Computed values

We ran PBEsol on WTaZr2N2 (P4mm, No. 99) and found that its lowest zone-center optical phonon frequency (negative if imaginary) is 65.97 cm^-1.